Calculated properties

compound; symmetry; system; method; result
orthorhombic CdHg3STe3; No. 25; +2.25% uniaxial deformation along [100], cell otherwise fixed; Stillinger-Weber (force field); "elastic strain energy 3.554 meV atom⁻¹; uniaxial stress (+ tensile, − compressive) 1.600 GPa"
monoclinic Ge3SiO8; No. 12; uniaxial strain ε = +2.25% along [100]; rigid-ion Morse (force field); "elastic strain energy 4.790 meV atom⁻¹; uniaxial stress (+ tensile, − compressive) 7.391 GPa"
monoclinic SnGe2Si3N8; No. 5; under biaxial strain of +2% in the (001) plane; PBEsol; "elastic strain energy 10.96 meV atom⁻¹; mean in-plane stress (negative in compression) 7.970 GPa"
ScIn3O6; R3; -1% uniaxial strain along [11-20]; MACE-MPA-0 (machine-learned potential); "elastic strain energy 0.736 meV atom⁻¹; uniaxial stress (+ tensile, − compressive) -1.786 GPa"
Y4MnCuTi2O12; P-1; -4.5% biaxial strain in the (001) plane; MACE-MPA-0 (machine-learned potential); "elastic strain energy 36.27 meV atom⁻¹; mean in-plane stress (negative in compression) -10.41 GPa"
monoclinic InGaAsP; No. 8; under biaxial strain of -2% in the (010) plane; PET-OMat-S (machine-learned potential); "elastic strain energy 7.743 meV atom⁻¹; mean in-plane stress (negative in compression) -2.505 GPa"
monoclinic In2Ga3Al3N8; No. 6; under biaxial strain of -1% in the (001) plane; PET-OMat-S (machine-learned potential); "elastic strain energy 2.715 meV atom⁻¹; mean in-plane stress (negative in compression) -3.585 GPa"
monoclinic HfZr2SnS8; No. 12; under biaxial strain of +3% in the (001) plane; PET-OMAD-S+D3(BJ) (machine-learned potential); "elastic strain energy 11.68 meV atom⁻¹; mean in-plane stress (negative in compression) 2.829 GPa"
orthorhombic HfZrO4; No. 59; biaxially strained by +1.6% in the (001) plane, cell otherwise fixed; PET-OMat-S (machine-learned potential); "elastic strain energy 10.15 meV atom⁻¹; mean in-plane stress (negative in compression) 8.578 GPa"
trigonal Al2AsSb; No. 156; +2% uniaxial deformation along [0001], cell otherwise fixed; PET-OMat-S+D3(BJ) (machine-learned potential); "elastic strain energy 3.951 meV atom⁻¹; uniaxial stress (+ tensile, − compressive) 2.402 GPa"
alpha-NaS; No. 189; biaxially strained by +2% in the (0001) plane, cell otherwise fixed; PET-OMAD-S+D3(BJ) (machine-learned potential); "elastic strain energy 3.982 meV atom⁻¹; mean in-plane stress (negative in compression) 1.430 GPa"
Sb2SeTe2; -; freestanding sheet, both in-plane lattice constants changed by +3%; PBE+D3; "elastic strain energy 13.71 meV atom⁻¹; average in-plane stress (tensile positive) 2.242 N/m"